DD-RSH-CAM predicts that the point defect Na_Ge in zinc-blende GeSi has a nearest-neighbor Na-Si distance (charge state +1) of 2.79 Å, a displacement of Na from the lattice site in charge state +1 of 1.03 Å, a nearest-neighbor Na-Si distance (charge state 0) of 2.79 Å and a displacement of Na from the lattice site in charge state 0 of 1.07 Å.